Bi2MgMnO6(11-1) [P21/c] was studied in r2SCAN meta-GGA, where its surface energy per unit area equals 0.92 J/m².

Within r2SCAN meta-GGA, Co2RuAl(111) [Fm-3m] is found to have a surface energy per unit area of 2.62 J/m².

BaBi2O4(401) [C2/m] was studied in r²SCAN+rVV10, where its surface energy per unit area equals 0.32 J/m².

Within r2SCAN meta-GGA, the (113) surface of SrPd2Ga2 [P4/nmm] is found to have a surface energy per unit area of 1.00 J/m².

Within r2SCAN meta-GGA, HgCrTeO6(113) [C2/c] (remark: may be polar) is found to have a surface energy per unit area of 0.61 J/m².

HfMnSi(201) [Pnma] was studied in r2SCAN meta-GGA, where its surface energy per unit area equals 2.37 J/m².

Within r2SCAN meta-GGA, antiperovskite La3AlN(100) [Pm-3m] is found to have a surface energy per unit area of 0.87 J/m².

CaPb2UO6(001) [P21/c] was studied in r2SCAN meta-GGA, where its surface energy per unit area equals 0.59 J/m².

WC-type ZrTe(21-31) was studied in r2SCAN meta-GGA, where its surface energy per unit area equals 0.95 J/m².

Within r²SCAN+rVV10, Hg2BeTe3(310) [Cmc21] is found to have a surface energy per unit area of 0.30 J/m².

The (100) surface of Na2PdP [Cmcm] was studied in r²SCAN+rVV10, where its surface energy per unit area equals 0.50 J/m².

Within r2SCAN meta-GGA, Sr2RhHfO6(111) [C2/m] is found to have a surface energy per unit area of 1.42 J/m².

Within r²SCAN+rVV10, Th2Ru2Pb(010) [Cmmm] is found to have a surface energy per unit area of 1.10 J/m².

Within r2SCAN meta-GGA, Ag2Au2In(112) [C2/c] is found to have a surface energy per unit area of 0.75 J/m².

Ba3Zn2Ga4(10-16) [P-6m2] was studied in r²SCAN+rVV10, where its surface energy per unit area equals 0.76 J/m².

The (0001) surface of CsDyO2 [P63/mmc] was studied in r2SCAN meta-GGA, where its surface energy per unit area equals 0.34 J/m².